Computed values

| Compound | Space group | System | Theory | Result |
|---|---|---|---|---|
| tetragonal K3NpO2F5 | I41/a, no. 88 | F 1s level | hybrid DFT (HSE06) | binding energy EB (E_VBM = 0) 680.01 eV |
| alpha-Ga2O3 | R-3c | Ga 2p core level, reference: gallium, in space group 64 | DFT (r2SCAN) | binding energy EB (E_VBM = 0) 1115.17 eV; core-level shift -1.23 eV; initial-state contribution to the core-level shift -3.39 eV; BE shift due to core-hole screening 2.16 eV |
| orthorhombic Ag2O3 | Fdd2, no. 43 | Ag 3d5/2 level | hybrid DFT (HSE06) | binding energy EB (E_VBM = 0) 365.11 eV |
| monoclinic Cu2SiS3 | - | S 2p level, reference: 2H-TaS2, in space group 194 | DFT (r2SCAN) | binding energy EB (E_VBM = 0) 162.68 eV; core-level shift 1.87 eV; initial-state contribution to the core-level shift 1.21 eV; BE shift due to core-hole screening 0.66 eV |